crystal & space group & system & measured & method & remark & calculated band gap [eV] \\
\hline
Hf$_4$GaS$_8$ & F$\bar{4}$3m & - & - & HSE12 & - & 0.00 \\
SbVO$_4$ & Cmc2$_1$ & - & - & B3LYP & - & 3.01 \\
UNi$_2$B$_2$C & I4/mmm & - & - & LDA & - & 0.00 \\
Hf2Zr2N3 & R3m & +1.6% uniaxial strain along [0001] & - & PBEsol & - & 0.00 \\
Co$_2$HfSi$_2$ & I4/mmm & +1% [110] uniaxial strain & - & PBEsol+DMFT & - & 0.00 \\
PNi$_2$GaO$_6$ & R3 & - & - & HSE06 & - & 4.04 \\
Mg$_2$AgF$_5$ & Cmcm & - & - & HISS+SOC & - & 5.26 \\
KHfS2 & R-3m & - & - & HSE06 & - & 0.00 \\
CrV$_2$MoN$_4$ & P3m1 & P3m1 site ordering, fraction of unlike pairs = 9% & - & r2SCAN & - & 0.00 \\
AgCuAl$_2$Se$_4$ & Amm2 & - & - & r2SCAN+D4 & - & 1.11 \\
Sc$_6$AsP$_2$Sb$_3$ & C2/m & ε$_{biax}$ = -1% in the (010) plane & - & PBEsol & - & 0.00 \\
Cs$_2$PoI$_6$ & Fm$\bar{3}$m & - & - & WC & - & 1.48 \\
LuScCu$_2$O$_2$Se$_2$ & P4mm & -3% [110] uniaxial strain & - & RS-DDH & - & 2.08 \\
Sc$_2$Ti$_6$N & Fm$\bar{3}$m & - & - & HSE06 & - & 0.00 \\
Ta$_3$VCo$_2$ & Fmm2 & uniaxially strained by +1.5% along [001], zero transverse strain & - & HSE06 & - & 0.00 \\
RhCo$_5$ & P$\bar{6}$2m & - & - & HSE12 & doubtful: it relaxed to a cell whose proportions differ from the given one's by over 8% & 0.00 \\
YSc$_2$Pd$_3$ & P4/mmm & ε$_{biax}$ = +1.6% in the (001) plane & - & vdW-DF-C09 & - & 0.00 \\
Bi2RuTiO6 & R-3m & at 4.5 GPa & - & HSEsol & - & 0.64 \\
Ag2Al2S3Te & C2 & -0.8% uniaxial strain along [001] & - & HSE06 & - & 2.63 \\
CdSb2 & Pa-3 & - & - & r2SCAN & - & 0.00 \\
Sc$_2$PSe & Pmmn & ε$_{biax}$ = +1.5% in the (001) plane & - & r2SCAN & - & 0.00 \\
β-PbO & Pbcm & +3.6% biaxial strain in the (100) plane, other dimensions held & unstrained PbO (orthorhombic, Pbcm): band gap = 2.7 eV (indirect) & rev-vdW-DF2 & - & 2.07 \\
LiSc$_2$BiO$_6$ & R3 & - & - & HISS & - & 4.69 \\
C$_6$H$_{16}$Al$_2$Cl$_4$N$_2$ & P$\bar{1}$ & pressure: 1 GPa & - & GLLB-SC & - & 8.99 \\
In$_8$B$_2$AsPSb$_8$ & C222 & - & - & HSE06 & - & 0.00 \\
Re$_2$Co$_2$Pd$_2$GaAl & P$\bar{4}$m2 & - & - & HSE03 & - & 0.00 \\
InSc4N5 & I4/m & - & - & WC & - & 0.90 \\
stannite Cu2HgSnSe4 & I-42m & -1.2% biaxial strain in the (001) plane & unstrained Cu2HgSnSe4 (stannite, I-42m): band gap = 0.17 eV (300 K, direct) & CAM-B3LYP & - & 2.66 \\
TaTi2Se4Te2 & P3m1 & - & - & HSE06+D3(BJ) & - & 0.00 \\
In$_3$AlSb$_2$As$_2$ & P3m1 & - & - & LAK & - & 0.00 \\
RuC & Immm & constrained to the RuB lattice & - & HSE06 & - & 0.00 \\
Bi$_2$Se$_3$S & Cm & - & - & rVV10 & - & 0.67 \\